## reaction Ti(CH3)2Cp2(g) + Si2H6(g) → TiSi2(s) + 2 CpH(g) + 1/2 C2H4(g) + 2 H2(g) + CH4(g)
r²SCAN+rVV10//rev-vdW-DF2 results
remark: this method missed its lab check, putting depositions too far uphill
E_elec(products) − E_elec(reactants): -0.07 eV
reaction Gibbs energy at 200 °C with all gaseous species at partial pressures of 1 bar: -2.20 eV
reaction Gibbs energy at 300 °C with all gaseous species at partial pressures of 1 bar: -2.63 eV
reaction Gibbs energy at 400 °C with all gaseous species at partial pressures of 1 bar: -3.06 eV

## reaction Ir(hfac)(CO)2(g) + 15/4 O2(g) → Ir(s) + 3 CF2O(g) + 4 CO2(g) + 1/2 H2O(g), hfac: hexafluoroacetylacetonate
rev-vdW-DF2 results
remark: this method missed its lab check, putting depositions too far uphill
E_elec(products) − E_elec(reactants): -16.14 eV
reaction Gibbs energy at 200 °C with all gaseous species at partial pressures of 1 bar: -18.12 eV
reaction Gibbs energy at 300 °C with all gaseous species at partial pressures of 1 bar: -18.52 eV
reaction Gibbs energy at 400 °C with all gaseous species at partial pressures of 1 bar: -18.92 eV

## reaction CoCp(CO)2(g) + 6 H2O2(g) → Co(s) + 7 CO2(g) + 17/2 H2(g)
r²SCAN+rVV10//rev-vdW-DF2 results
remark: this method missed its lab check, putting depositions too far uphill
E_elec(products) − E_elec(reactants): -16.73 eV
reaction Gibbs energy at 200 °C with all gaseous species at partial pressures of 1 bar: -22.87 eV
reaction Gibbs energy at 300 °C with all gaseous species at partial pressures of 1 bar: -23.82 eV
reaction Gibbs energy at 400 °C with all gaseous species at partial pressures of 1 bar: -24.79 eV

## the reaction Ni(iPr-amd)2(g) + 3/4 [AlH(CH3)2]2(g) → NiAl(s) + 1/2 Al(CH3)3(g) + 2 CH3CH(CH3)NC(CH3)NC(CH3)CH3(g) + H2(g) + 3/2 CH4(g), iPr-amd: N,N'-diisopropylacetamidinate
optB88-vdW//rev-vdW-DF2 results
remark: this method missed its lab check, putting depositions too far uphill
E_elec(products) − E_elec(reactants): -0.76 eV
reaction Gibbs energy at 200 °C with all gaseous species at partial pressures of 1 bar: -3.37 eV
reaction Gibbs energy at 300 °C with all gaseous species at partial pressures of 1 bar: -3.86 eV
reaction Gibbs energy at 400 °C with all gaseous species at partial pressures of 1 bar: -4.35 eV

## the reaction 5 TaCl5(g) + 7/2 H2(g) + 6 NH3(g) → Ta5N6(s) + 25 HCl(g)
optB88-vdW//rev-vdW-DF2 results
remark: this method missed its lab check, putting depositions too far uphill
E_elec(products) − E_elec(reactants): 11.93 eV
reaction Gibbs energy at 200 °C with all gaseous species at partial pressures of 1 bar: 4.16 eV
reaction Gibbs energy at 300 °C with all gaseous species at partial pressures of 1 bar: 2.91 eV
reaction Gibbs energy at 400 °C with all gaseous species at partial pressures of 1 bar: 1.65 eV

## reaction NiCp2(g) + 43/2 O3(g) → Ni(s) + 10 CO2(g) + 7/2 H2(g) + 43/2 O2(g) + 3/2 H2O(g)
rev-vdW-DF2 results
remark: this method missed its lab check, putting depositions too far uphill
E_elec(products) − E_elec(reactants): -73.44 eV
reaction Gibbs energy at 200 °C with all gaseous species at partial pressures of 1 bar: -82.79 eV
reaction Gibbs energy at 300 °C with all gaseous species at partial pressures of 1 bar: -84.71 eV
reaction Gibbs energy at 400 °C with all gaseous species at partial pressures of 1 bar: -86.59 eV

## reaction 2 RuH2(PF3)4(g) + 3 SiCl4(g) + 4 H2(g) -> Ru2Si3(s) + 8 PF3(g) + 12 HCl(g), per formula unit of Ru2Si3
r²SCAN+rVV10//rev-vdW-DF2 results
remark: this method missed its lab check, putting depositions too far uphill
E_elec(products) − E_elec(reactants): 12.67 eV
reaction Gibbs energy at 200 °C with all gaseous species at partial pressures of 1 bar: 3.92 eV
reaction Gibbs energy at 300 °C with all gaseous species at partial pressures of 1 bar: 2.22 eV
reaction Gibbs energy at 400 °C with all gaseous species at partial pressures of 1 bar: 0.54 eV

## reaction Zr(N(CH3)2)3Cp(g) + 3 SiH2I2(g) → ZrSi2(s) + CpH(g) + SiI4(g) + 3 CH3NCH2(g) + 3 H2(g) + 2 HI(g)
RPBE//rev-vdW-DF2 results
remark: this method missed its lab check, putting depositions too far uphill
E_elec(products) − E_elec(reactants): 4.50 eV
reaction Gibbs energy at 200 °C with all gaseous species at partial pressures of 1 bar: 0.24 eV
reaction Gibbs energy at 300 °C with all gaseous species at partial pressures of 1 bar: -0.52 eV
reaction Gibbs energy at 400 °C with all gaseous species at partial pressures of 1 bar: -1.28 eV